acetone adsorbed on dried amorphous SiO2, with strained, exposed Si and 1.4 free OH per nm², coverage 0.69 per nm², reacted: its O on 1 Si, 1 of its C on 1 O, inserted into a surface bond, and in the surface 1 Si-O bond opened
functional: r2SCAN+rVV10
remark: this method missed its lab check; one small patch, and a learned potential made the glass; the surface is metastable, as it has a lower form; other products may be lower
reaction energy for chemisorption from the gas, with reaction at the surface (negative = exothermic): -2.28 eV

AlMe3 on Cl-terminated Si(100)-(2×1) with one Cl per dimer atom, coverage 0.85 per nm², reacted: split into AlC2H6Cl (with Cl from the surface, unbound) and CH3 (on Si), 1 Al-C bond opened
functional: r2SCAN+rVV10
remark: not checked against measurements; counts from the monomer, though the vapour can be largely dimers; other products may be lower
reaction energy for chemisorption from the gas, with reaction at the surface (negative = exothermic): -1.43 eV